DFT results

LaZr5Al4 [P4/mmm] | DFT-HSE06 | theoretical band gap: 0.00 eV
Na2AsPS4 [P1], +1% uniaxial strain along [001] | DFT-r2SCAN | lowest optical phonon at the zone centre (negative if imaginary): 61.73 cm⁻¹ | mean electronic relative permittivity: 4.842 | long-wavelength refractive index (mean over directions): 2.200
Rb2Zn2OSe2 [C2/m], +2% uniaxial strain along [100], other dimensions held | DFT-PBEsol | energy relative to the unstrained cell: 2.568 meV/atom | uniaxial stress, positive in tension: 1.724 GPa
ordered In0.5Al0.5P [P3m1], (0001)-plane biaxial strain: +1.5% | DFT (LDA) | energy relative to the unstrained cell: 4.910 meV/atom | mean in-plane stress, positive in tension: 2.442 GPa
KLi2F3 [I4/mmm] | DFT-r2SCAN | volume: 11.4 Å³ per atom
Zn2SnTe2Se2 [P2], external pressure of 4 GPa | DFT-r2SCAN | volume: 26.6 Å³ per atom
AgTi4 [I4/mmm] | vdW-DF3-opt1 | formation energy: -0.02 eV per atom
RaSrSe2 [R-3m] | optB88-vdW | hole mass (harmonic mean over directions): 0.449 m_e